RhAl3 [Cmcm] by MS-B86bl (remark: doubtful: it includes the strain energy of another functional's geometry) => heat of formation -0.7 eV per atom
HfAg2Zn [Fm-3m] by PBEsol => elastic constant C44 61.61 GPa, Drude ħω_p (rms average over x, y and z) 4.807 eV, direction-averaged ρλ 14.21 10⁻¹⁶ Ω m², Poisson's ratio (Voigt–Reuss–Hill average) 0.413